Compound & Case & Functional & Remark & net Bader charge of the reacting Cu atom at the TS [e] & net Bader charge of the reacting C atom at the TS [e] & net Bader charge of the reacting H atom at the TS [e] \\
\hline
clean (111) facet of Cu & reaction Ru(EtCp)2 → C14H17Ru* + H* (by C-H scission; Ru(EtCp)2 = bis(ethylcyclopentadienyl)ruthenium) at a full inhibitor layer of methanethiol (bound by MeSH → CH3S* + ½ H2; 6.1 per nm²), less one molecule per cell,, A = 1.48 nm² per cell & r2SCAN+rVV10 & an unconfirmed saddle; the inhibitors move aside, over an unknown barrier & 0.17 & -0.35 & -0.03 \\